Ca2Bi2O5 [P-1], (100) surface, ending in Bi over O | r2SCAN | perpendicular relaxation of the outermost bismuth atoms away from the slab's central plane: -0.22 Å
monoclinic Ca<sub>2</sub>Nb<sub>2</sub>O<sub>7</sub>(10-1) slab, O-terminated, with O and Ca beneath | r2SCAN | perpendicular relaxation of the outermost oxygen atoms away from the slab's central plane: 0.00 Å
Cu<sub>2</sub>(OH)<sub>3</sub>Cl(001) slab [No. 11], Cl-terminated, with H beneath | r2SCAN+rVV10 | perpendicular relaxation of the outermost chlorine atoms away from the slab's central plane: -0.11 Å
Fe<sub>8</sub>Al<sub>2</sub>Si(51-1) slab [No. 12], Fe<sub>8</sub>Al<sub>2</sub>Si-terminated, with Fe<sub>8</sub>Al<sub>2</sub>Si beneath | r2SCAN | perpendicular relaxation of the outermost aluminum atoms away from the slab's central plane: 0.19 Å | perpendicular relaxation of the outermost silicon atoms away from the slab's central plane: -0.01 Å
Nb<sub>2</sub>PdSe<sub>6</sub>(40-1) slab [No. 12], Se-terminated, with Se, Nb, Se and Pd beneath | r2SCAN+rVV10 | perpendicular relaxation of the outermost selenium atoms away from the slab's central plane: -0.76 Å
Cs2TlBr5 [Pnma], (100) surface, ending in Cs over 3 Br | r2SCAN+rVV10 | perpendicular relaxation of the outermost cesium atoms away from the slab's central plane: 0.00 Å
ordered Sn<sub>0.5</sub>Si<sub>0.5</sub>F<sub>3</sub>(100) slab [No. 225], F-terminated, with SnSiF<sub>4</sub> beneath | r2SCAN | perpendicular relaxation of the outermost fluorine atoms away from the slab's central plane: -0.30 Å
SrCu<sub>2</sub>Ga(10-14) slab [No. 166], Cu-terminated, with SrGa beneath | r2SCAN | perpendicular relaxation of the outermost copper atoms away from the slab's central plane: -0.30 Å